Ti₂GeNiSi₂ in C2, monoclinic was studied in BLYP (remark: doubtful: it includes the strain energy of another functional's geometry), where its energy of mixing ΔE_mix (reference states: Ti₂GeSi₃ and Ti₂GeNi₃, both in space group C2) equals 110.2 meV per atom. Within BLYP, Ti₄Ge₂Ni₃Si₃ in C2, monoclinic (remark: doubtful: it includes the strain energy of another functional's geometry) is found to have an energy of mixing ΔE_mix (reference states: Ti₂GeSi₃ and Ti₂GeNi₃, both in space group C2) of 72.10 meV per atom.